First-principles data

Calculations on gaseous ReO(NH2) (name: amidooxorhenium) with ωB97M-V//ωB97X-D3(BJ) yield a Re 6s character of the orbital vacated on vertical ionization of 48 %, a Re 5d character of the orbital vacated on vertical ionization of 45 %, an O 2p character of the orbital vacated on vertical ionization of 4 % and an rms radius of the hole orbital for vertical ionization of 1.5 Å.
With ωB97M-V//ωB97X-D3(BJ), we obtain for gaseous ReO (name: rhenium monoxide) (remark: a ground state's spin is unsure; lacks the spin-orbit correction) a Re 6s character of the orbital vacated on vertical ionization of 75 %, a Re 5d character of the orbital vacated on vertical ionization of 22 % and an rms radius of the hole orbital for vertical ionization of 1.7 Å.